Computed values

With MS2, we obtain for ZrHf2S2Se4 (P3m1, no. 156) (remark: doubtful: it includes the strain energy of another functional's geometry) a ΔEf of -1.49 eV atom⁻¹.
With r2SCAN, we obtain for InGaAl3N5 (R3m) (+1.5% biaxial strain in the (0001) plane) (remark: without LO-TO splitting) a highest-frequency Γ mode without LO–TO splitting of 845 1/cm.
Calculations on YLu3Zr2P6 (yttrium lutetium zirconium phosphide) (Amm2, no. 38) (+1.5% biaxial strain in (010), no Poisson relaxation) with r2SCAN+SOC yield a near-Fermi-level density of states (DOS, window half-width ≈ 0.4 eV) of 0.263 states/eV per atom.
With MACE-MPA-0 (machine-learned potential), we obtain for ZnCdHgSe2Te (Cm) a polycrystalline shear modulus in the Voigt-Reuss-Hill approximation of 15.34 GPa, a Hill-averaged Young's modulus of 41.02 GPa, a maximum phonon frequency at Γ (simulation cell) of 187.5 1/cm, an E_mix (ref. Cd2HgSe2Te and Zn2HgSe2Te, both P3m1) of -0.835 meV per atom, a Voigt-Reuss-Hill Poisson ratio ν_VRH of 0.337 and a longitudinal wave speed cL in a polycrystal of 3.197 km/s.
With r2SCAN, we obtain for Sc4Te7Se (Cm, no. 8) a longitudinal wave speed cL in a polycrystal of 3.860 km/s, a polycrystalline shear wave velocity of 2.103 km/s and a θD from elastic constants of 233.9 K.
With PBEsol, we obtain for SnSi3CGe3 (Pmm2) a polycrystalline shear modulus in the Voigt-Reuss-Hill approximation of 57.65 GPa, a Hill-averaged Young's modulus of 141.9 GPa, a Voigt-Reuss-Hill Poisson ratio ν_VRH of 0.231, an empirically estimated Vickers hardness of 8.705 GPa, a longitudinal wave speed cL in a polycrystal of 5.995 km/s and a polycrystalline shear wave velocity of 3.547 km/s.
Calculations on Mo3S5Te (Cm, no. 8) with r2SCAN+D3(BJ) yield a frequency of the lowest Γ-point optical mode (negative values denote imaginary frequencies) of 141.7 1/cm.
Calculations on GeSb2Se4 (R-3m) with LDA (remark: without LO-TO splitting) yield a highest-frequency Γ mode without LO–TO splitting of 210 1/cm.
With WC, we obtain for TiVGe (titanium vanadium germanide) (P4/nmm, no. 129) a near-Fermi-level density of states (DOS, window half-width ≈ 0.4 eV) of 0.597 states/eV per atom.
With PBEsol, we obtain for Cs3KRb2Au3I3 (Cm, no. 8) a bulk modulus K of 10 GPa.
Calculations on Na2RbPS4 (I-42m, no. 121) with r2SCAN+SOC yield a calculated band gap of 3.03 eV.
With r2SCAN50, we obtain for K2TeI6 (Fm-3m, no. 225) a calculated lowest direct bandgap of 4.051 eV.
Calculations on Mg2Cd4SeTe5 (P3m1, no. 156) with PET-OMat-S (machine-learned potential) yield an elastic constant C44 of 11.03 GPa, a Voigt-Reuss-Hill Poisson ratio ν_VRH of 0.340, a longitudinal wave speed cL in a polycrystal of 3.293 km/s, a polycrystalline shear wave velocity of 1.623 km/s and a θD from elastic constants of 166.5 K.
Calculations on Ca3SnS4 (P4/mmm) (at 6 GPa) with PBEsol yield a volume per atom of 20.9 Å3/atom.
With PBEsol, we obtain for the Ba-Ca compound Ba3Ca (P4/mmm, no. 123) (cell parameters taken from Ba3Sr) (remark: doubtful) a room-temperature resistivity of 91.0 μΩ cm.
Calculations on Li2PbGeTe2SSe (Cm, no. 8) with optPBE-vdW yield a ΔEf of -0.67 eV atom⁻¹.
Calculations on antiperovskite Ti3InN (+2% biaxial strain parallel to (001)) with r2SCAN yield a ΔE vs. the undeformed cell of -0.255 meV per atom and an avg. in-plane stress (+ = tension) of 1.234 GPa.
Calculations on CrFeB2 (chromium iron boride) (Amm2, no. 38) with r2SCAN yield a frequency of the lowest Γ-point optical mode (negative values denote imaginary frequencies) of 275.7 1/cm.
With PBEsol, we obtain for Cd8S6TeSe (Pm, no. 6) a polycrystalline shear wave velocity of 1.781 km/s and a θD from elastic constants of 201.4 K.
Calculations on SrAs3 (C2/m) with PBEsol yield a frequency of the lowest Γ-point optical mode (negative values denote imaginary frequencies) of 44.31 1/cm.
With PET-OMAD-S (machine-learned potential), we obtain for SnGe3S2Se2 (R3m, no. 160) (pressure: 6 GPa) a volume per atom of 19.7 Å3/atom.
Calculations on the Ba-Sr-Sc compound Ba2SrSc (F-43m, no. 216) with MACE-MPA-0 (machine-learned potential) yield a polycrystalline shear modulus in the Voigt-Reuss-Hill approximation of 4.48 GPa, a Hill-averaged Young's modulus of 12.24 GPa, an elastic constant C11 of 17.39 GPa, an elastic constant C12 of 14.17 GPa, an elastic constant C44 of 8.61 GPa and a Voigt-Reuss-Hill Poisson ratio ν_VRH of 0.366.
With GFN1-xTB (tight binding), we obtain for W3S8O (Cmmm, no. 65) (pressure: 6 GPa) a near-Fermi-level density of states (DOS, window half-width ≈ 0.4 eV) of 0.417 states/eV per atom.
Calculations on NiW3B4 (Cm) with r2SCAN+rVV10 yield a volume per atom of 9.9 Å3/atom.